layered hexagonal (held flat) Al0.75Sc0.25N with B on 4.17% of the cation sites, stress-free, one quasi-random Al34Sc12B2N48 cell
functional: r²SCAN+rVV10
cell volume per cation: 20.96 Å3
c-to-a ratio: 1.289

gaseous Rh(iPr-amd), name: (N,N'-diisopropylacetamidinato)rhodium
functional: ωB97X-D3(BJ)
remark: a ground state's spin is unsure
energy of zero-point vibrations: 6.648 eV

a-SiO<sub>2</sub> with 4.1 OH/nm², etch step (*O)SiF3 + HF(g) + HF(g) → *OH + HF(g) + SiF4(g) (HF breaking the last Si-O back bond, with a second HF as the proton's relay; once the site has reacted with 2 HF), starting geometry around one Si atom: Si-F bonds of 1.56, 1.57 and 1.57 Å, Si-O bond of 1.60 Å, in a cell of 1.45 nm²
functional: HSE06-D3(BJ)//r²SCAN+rVV10
remark: r2SCAN+rVV10 missed its lab check on barriers; a better way to the gas may need less; a higher saddle may lie on the way; one patch of a glass that a learned potential made; one site of one small amorphous model; the surface is metastable, as it has a lower form
overall barrier including desorption (largest rise from any state to a later one): 0.99 eV

surface reaction CHC(ads) → CH(ads) + C(ads) on oxygen-covered Ru(0001) (3.9 O atoms/nm²), periodic surface cell of 1.02 square nanometres
functional: r²SCAN+rVV10//rev-vdW-DF2
remark: not checked against measurements
reaction energy relative to isolated adsorbed species, without coadsorbate interactions: 0.27 eV